Simulation summary

Q: What does r2SCAN with HSE06 band edges give for Hf2Cu on ZnO(000-1) (remark: this method failed its lab check)?
A: The electron Schottky barrier is 0.15 eV and the hole Schottky barrier is 2.35 eV.

Task: estimate the r2SCAN+rVV10 result for P42/mnm Ti2N(110)/P63/mmc Ru(10-10).
Answer: ideal work of separation (W_sep) 5.38 J m-2, smallest cross-interface atomic separation 2.25 Å and CPD -1.35 eV

Q: What does r2SCAN give for Pt on amorphous HfO2 (remark: a learned potential made the glass; this method failed a lab check: effective work function on HfO₂)?
A: The effective metal work function is 5.095 eV.

Q: What does r2SCAN+rVV10 with HSE06 band edges give for Pm-3m YB6(111) deposited on P-31m CaSb2O6(11-20) (remark: this method failed a lab check: a barrier's change between two metals on one substrate)?
A: The electron Schottky barrier is 1.54 eV and the hole Schottky barrier is 3.26 eV.